DFT results

| crystal | space group | case | method | result | experiment |
|---|---|---|---|---|---|
| SrCo2Ge2 | I4/mmm | - | r²SCAN | crystallographic density D_x 6.68 g/cm³ | - |
| LiClO₄·H₂O | P1 | - | r²SCAN | crystallographic density D_x 2.30 g/cm³; signed distance to the hull of all other phases (positive above) 70 meV/atom; cohesive energy E_c 3.18 eV/atom | - |
| Rb₂MnCl₅ | P4/mmm | - | r2SCAN+U+rVV10 | crystallographic density D_x 2.84 g/cm³ | - |
| CsZnBrCl₃ | P1 | - | r²SCAN | crystallographic density D_x 2.98 g/cm³; cohesive energy E_c 2.68 eV/atom | - |
| Li₂H₄S₃ | C2 | - | r²SCAN | crystallographic density D_x 1.28 g/cm³; signed distance to the hull of all other phases (positive above) 38 meV/atom; cohesive energy E_c 2.97 eV/atom | - |
| LiYScCu₂ | P4₂/mnm | no spin | r²SCAN | crystallographic density D_x 4.58 g/cm³; cohesive energy E_c 3.62 eV/atom; DOS at the Fermi level 0.81 per eV per atom | - |
| Fe2GeN3 | Cc | - | r²SCAN | crystallographic density D_x 5.58 g/cm³; signed distance to the hull of all other phases (positive above) 28 meV/atom; cohesive energy E_c 4.71 eV/atom | - |
| U₄Os₇Ge₆ | Im3̄m | - | r²SCAN | crystallographic density D_x 15.52 g/cm³; signed distance to the hull of all other phases (positive above) -110 meV/atom; cohesive energy E_c 6.43 eV/atom; DOS at the Fermi level 1.08 per eV per atom | - |
| Cu2SiTe3 | Cc | - | r²SCAN | crystallographic density D_x 5.73 g/cm³; signed distance to the hull of all other phases (positive above) 19 meV/atom; cohesive energy E_c 3.32 eV/atom | Cu2SiTe3 (cubic or tetragonal): density = 5.47 g/cm³ (300 K) |
| Rb₂PdH₂ | I4/mmm | - | r²SCAN | crystallographic density D_x 3.92 g/cm³; signed distance to the hull of all other phases (positive above) -37 meV/atom; cohesive energy E_c 2.34 eV/atom | - |
| CsMnScSe3 | Cmcm | - | r2SCAN+rVV10 | crystallographic density D_x 4.65 g/cm³; cohesive energy E_c 4.35 eV/atom | - |
| Cs₄Br₂ClF | I4/mmm | - | r2SCAN+rVV10 | crystallographic density D_x 4.56 g/cm³; signed distance to the hull of all other phases (positive above) 73 meV/atom; cohesive energy E_c 3.31 eV/atom | - |
| La2O(CN2)2 | Pm | - | r²SCAN | crystallographic density D_x 4.68 g/cm³; cohesive energy E_c 6.41 eV/atom | - |
| Na₂CuAlAs₂ | P4̄m2 | - | r²SCAN | crystallographic density D_x 4.12 g/cm³; signed distance to the hull of all other phases (positive above) 11 meV/atom; cohesive energy E_c 3.10 eV/atom | - |
| ScNiC | P42/mmc | - | r²SCAN | crystallographic density D_x 4.93 g/cm³; signed distance to the hull of all other phases (positive above) 37 meV/atom; cohesive energy E_c 5.90 eV/atom; DOS at the Fermi level 0.40 per eV per atom | - |
| Nb₂SeI₆ | Cc | - | r2SCAN+rVV10 | crystallographic density D_x 5.18 g/cm³; signed distance to the hull of all other phases (positive above) 39 meV/atom; cohesive energy E_c 3.39 eV/atom | - |
| Ti₂CO | C2/m | - | r²SCAN | crystallographic density D_x 5.15 g/cm³; signed distance to the hull of all other phases (positive above) 21 meV/atom; cohesive energy E_c 6.89 eV/atom; DOS at the Fermi level 0.34 per eV per atom | - |
| Eu₂HIF₂ | P3m1 | - | r²SCAN | crystallographic density D_x 6.71 g/cm³; signed distance to the hull of all other phases (positive above) 49 meV/atom; cohesive energy E_c 4.28 eV/atom | - |
| Na₂LiAl₂P₃ | C222₁ | - | r²SCAN | crystallographic density D_x 2.19 g/cm³; signed distance to the hull of all other phases (positive above) 107 meV/atom; cohesive energy E_c 3.30 eV/atom | - |
| BaCoSiO₄ | I4̄ | - | r2SCAN+U | crystallographic density D_x 4.11 g/cm³ | - |
| Cs2Hg3Sn2 | I213 | - | r²SCAN | crystallographic density D_x 6.11 g/cm³; signed distance to the hull of all other phases (positive above) 56 meV/atom; cohesive energy E_c 1.57 eV/atom | - |
| TaNi₅IrSi | P4/mmm | - | r²SCAN | crystallographic density D_x 12.24 g/cm³; signed distance to the hull of all other phases (positive above) 48 meV/atom; cohesive energy E_c 5.80 eV/atom; DOS at the Fermi level 0.47 per eV per atom | - |
| CoPd | R3̄m | - | r²SCAN | crystallographic density D_x 10.48 g/cm³; signed distance to the hull of all other phases (positive above) 128 meV/atom; cohesive energy E_c 4.30 eV/atom; DOS at the Fermi level 1.07 per eV per atom | - |
| K₂Mg(CO₃)₂ | R3̄m | - | r²SCAN | crystallographic density D_x 2.80 g/cm³; signed distance to the hull of all other phases (positive above) -12 meV/atom; cohesive energy E_c 5.30 eV/atom | density = 2.671 g/cm³ (single crystal) |
| LiLaO₂ | P3m1 | - | r2SCAN+rVV10 | crystallographic density D_x 4.78 g/cm³; signed distance to the hull of all other phases (positive above) 169 meV/atom; cohesive energy E_c 5.81 eV/atom | - |
| CaSn₂F₆ | P4₂/m | - | GGA-PBE | crystallographic density D_x 2.56 g/cm³; cohesive energy E_c 4.46 eV/atom | - |
| sanmartinite (ZnWO₄) | - | - | GGA-PBE | crystallographic density D_x 7.61 g/cm³; signed distance to the hull of all other phases (positive above) -6 meV/atom; cohesive energy E_c 5.59 eV/atom | density = 7.872 g/cm³ (sanmartinite (wolframite type), 298 K, X-ray density, X-ray diffraction) |
| BaSr₄S₅ | P4/mmm | - | r2SCANh | crystallographic density D_x 3.74 g/cm³; signed distance to the hull of all other phases (positive above) 23 meV/atom | - |
| Cr₃IrN | Pm3̄m | - | r²SCAN | crystallographic density D_x 10.31 g/cm³; signed distance to the hull of all other phases (positive above) 94 meV/atom; cohesive energy E_c 4.83 eV/atom; DOS at the Fermi level 0.59 per eV per atom | - |
| Zr₃N₄ | R3̄ | - | GGA-PBE | crystallographic density D_x 4.30 g/cm³; signed distance to the hull of all other phases (positive above) 228 meV/atom; cohesive energy E_c 6.98 eV/atom | Zr3N4 (phase not stated): density = 5.9 g/cm³ |
| MoO₃·H₂O | Cm | - | r2SCAN+U+rVV10 | crystallographic density D_x 3.58 g/cm³; signed distance to the hull of all other phases (positive above) 24 meV/atom | H2MoO4 (phase not stated): density = 3.112 g/cm³ |
| Na₅Zr₂F₁₃ | C2/m | - | r²SCAN | crystallographic density D_x 3.42 g/cm³; signed distance to the hull of all other phases (positive above) -13 meV/atom; cohesive energy E_c 5.00 eV/atom | - |